Within MACE-MPA-0 (machine-learned potential), YV2Al4 (I4/mmm) is found to have a cell volume per atom of 17.0 A^3/atom.